Computed values

formula	symmetry	case	functional	remark	surface energy [J/m²]
V4GaS8	F-43m	(001) surface, 9.8 Å film	PBE	-	0.27
(100) orthorhombic NiRuSi2 surface	Pmn2_1, orthorhombic	9.0 Å slab	PET-OMat-S (machine-learned potential)	-	1.81
MoRu	P-6m2	(11-20) surface, 5.5 Å film	PBE	doubtful: it includes the strain energy of another functional's geometry	2.70
(100) orthorhombic HfO2 surface	Pca2_1, orthorhombic	10.5 Å slab	PBEsol	doubtful: it includes the strain energy of another functional's geometry	1.57